Calculated properties

[PBEsol] orthorhombic Ti₂N₂O [Cmc2₁]: polycrystalline shear modulus in the Voigt-Reuss-Hill approximation = 28.02 GPa, modulus of elasticity (Hill average) = 77.07 GPa, Poisson's ratio νH in the Hill approximation = 0.376, isotropic aggregate VP = 7.012 km s⁻¹, shear sound speed (polycrystalline) = 3.131 km s⁻¹
[PET-OMAD-S (machine-learned potential)] triclinic ordered BaSb₀.₅As₁.₅P [P1]: polycrystalline shear modulus in the Voigt-Reuss-Hill approximation = 21.32 GPa, modulus of elasticity (Hill average) = 53.96 GPa, ω_max(Γ) of the simulation cell = 413.7 cm⁻¹, mixing enthalpy with respect to C2/m BaAs₂P and C2/m BaSb₂P = 10.25 meV per atom, Poisson's ratio νH in the Hill approximation = 0.265, isotropic aggregate VP = 3.588 km s⁻¹
[EAM (force field)] monoclinic Ag₁₀Cu₃Au [Pm]: polycrystalline shear modulus in the Voigt-Reuss-Hill approximation = 32.76 GPa, modulus of elasticity (Hill average) = 89.52 GPa, ω_max(Γ) of the simulation cell = 208.8 cm⁻¹, mixing enthalpy with respect to R3̄m Ag₅Cu₂ and R3̄m Ag₅Au₂ = -21.93 meV per atom, Poisson's ratio νH in the Hill approximation = 0.366, isotropic aggregate VP = 3.796 km s⁻¹
[HSE06] tetragonal ordered AlP₀.₅As₀.₅ [I4̄2d]: polycrystalline shear modulus in the Voigt-Reuss-Hill approximation = 48.03 GPa, modulus of elasticity (Hill average) = 121.0 GPa, elastic modulus C11 = 127.8 GPa, elastic modulus C12 = 61.77 GPa, elastic modulus C13 = 61.88 GPa, elastic modulus C33 = 127.6 GPa
[PET-OMAD-S (machine-learned potential)] rhombohedral Mg₂Pb₃S₃Se₂ [R3m]: polycrystalline shear modulus in the Voigt-Reuss-Hill approximation = 28.25 GPa, modulus of elasticity (Hill average) = 72.71 GPa, elastic modulus C11 = 86.15 GPa, elastic modulus C12 = 34.81 GPa, elastic modulus C13 = 44.77 GPa, elastic modulus C33 = 92.86 GPa
[PET-OMat-S (machine-learned potential)] cubic CoPt₃Al₄ [Im3̄m]: polycrystalline shear modulus in the Voigt-Reuss-Hill approximation = 45.60 GPa, modulus of elasticity (Hill average) = 125.8 GPa, ω_max(Γ) of the simulation cell = 307.8 cm⁻¹, mixing enthalpy with respect to Pm3̄m CoAl and Pm3̄m PtAl = 19.50 meV per atom, Poisson's ratio νH in the Hill approximation = 0.380, isotropic aggregate VP = 4.613 km s⁻¹
[PET-OMAD-S (machine-learned potential)] monoclinic La₄PdPSeS [P2/m]: polycrystalline shear modulus in the Voigt-Reuss-Hill approximation = 25.84 GPa, modulus of elasticity (Hill average) = 69.54 GPa, ω_max(Γ) of the simulation cell = 259.1 cm⁻¹, mixing enthalpy with respect to P2/m La₄PdPS₂ and P2/m La₄PdPSe₂ = -0.938 meV per atom, Poisson's ratio νH in the Hill approximation = 0.345, isotropic aggregate VP = 4.166 km s⁻¹
[PET-OMat-S (machine-learned potential)] ZrNbNiP [P21/m]: polycrystalline shear modulus in the Voigt-Reuss-Hill approximation = 90.34 GPa, modulus of elasticity (Hill average) = 229.8 GPa, Poisson's ratio νH in the Hill approximation = 0.272, isotropic aggregate VP = 6.300 km s⁻¹, shear sound speed (polycrystalline) = 3.525 km s⁻¹, Debye temperature from elastic constants = 467.2 K
[MACE-MPA-0 (machine-learned potential)] tetragonal Ag₂In₂Sn [P4/mbm]: polycrystalline shear modulus in the Voigt-Reuss-Hill approximation = 7.78 GPa, modulus of elasticity (Hill average) = 22.15 GPa, elastic modulus C11 = 60.59 GPa, elastic modulus C12 = 51.71 GPa, elastic modulus C13 = 42.66 GPa, elastic modulus C33 = 48.61 GPa
[SevenNet-0 (machine-learned potential)] SrNiSiN [P4/nmm] (remark: doubtful: it relaxed to a cell whose proportions differ from the given one's by over 8%): polycrystalline shear modulus in the Voigt-Reuss-Hill approximation = 33.00 GPa, modulus of elasticity (Hill average) = 88.93 GPa, elastic modulus C11 = 130.9 GPa, elastic modulus C12 = 71.64 GPa, elastic modulus C13 = 83.62 GPa, elastic modulus C33 = 138.1 GPa
[SevenNet-0 (machine-learned potential)] hexagonal CaAu₂Al [P6₃/mmc]: polycrystalline shear modulus in the Voigt-Reuss-Hill approximation = 22.45 GPa, modulus of elasticity (Hill average) = 60.47 GPa, elastic modulus C11 = 110.6 GPa, elastic modulus C12 = 69.49 GPa, elastic modulus C13 = 46.74 GPa, elastic modulus C33 = 71.60 GPa
[PET-OMat-S (machine-learned potential)] tetragonal BaPbCl₄ [P4/mmm]: polycrystalline shear modulus in the Voigt-Reuss-Hill approximation = 10.27 GPa, modulus of elasticity (Hill average) = 27.91 GPa, elastic modulus C11 = 47.32 GPa, elastic modulus C12 = 30.29 GPa, elastic modulus C13 = 20.91 GPa, elastic modulus C33 = 58.44 GPa